Na7O2BrCl2 [I4/mmm] by r²SCAN shifted to the HSE06 gap → direct optical absorption onset E_onset at 1 μm⁻¹ 3.49 eV, theoretical offset of the absorption onset above the band gap 0.04 eV, direct optical absorption onset E_onset at 10 μm⁻¹ 5.66 eV, α_dir(589 nm) 0.00 per μm, theoretical maximum power conversion efficiency of a 0.5 μm thick solar cell from direct absorption 1.2 %
BaAgAlSn2 [I-4m2, #119] by r²SCAN → mean atomic volume 27.1 Å^3/atom
AgIn5Se4S4 [P-42m, #111] by r²SCAN+rVV10 → absolute value of the nuclear quadrupole coupling constant of sulfur 13.6 MHz, highest NQR transition frequency for S 6.85 MHz
La2MgNi4Ge3 [P-4m2] by r²SCAN → absolute value of the nuclear quadrupole coupling constant of magnesium 4.63 MHz, highest NQR transition frequency for Mg 1.39 MHz
C18H14ClN3O3 [P-1, #2] by r²SCAN+rVV10 → C–Cl nearest-neighbor distance 1.74 Å
NiZnGa4 [I4/mcm, #140] by r²SCAN → mean Bader atomic volume of nickel 13.4 Å³, mean Bader atomic volume of zinc 13.8 Å³, mean Bader atomic volume of gallium 16.1 Å³
HoMnSi [Pnma] by r²SCAN → stiffness coefficient c11 180 GPa, stiffness coefficient c12 51.0 GPa, stiffness coefficient c13 46.0 GPa, stiffness coefficient c22 173 GPa, stiffness coefficient c23 64.8 GPa, stiffness coefficient c33 120 GPa
CsRbHgCl4 [P21/m, #11] by r²SCAN+rVV10 → ΔE_f -1.70 eV/atom
Na2PbZnF8 [Cmmm, #65] by r²SCAN → effective hole mass parallel to a 2.4 m_e, c-axis hole effective mass 11 m_e
LaTiP2 [R-3m, #166] by r²SCAN → real part of the relative permittivity at 633 nm 7.3, imaginary part of the dielectric function at 633 nm 13
NiSbO2Cl [P21/m, #11] by HSE → highest Ni on-site moment magnitude within atom-centered spheres 1.69 Bohr magnetons
Ta4BC [P2/m] by r²SCAN → L* (CIELAB colour) 76, redness (a*) 0.00, b* coordinate in CIELAB colour space 1, CIELAB chroma 1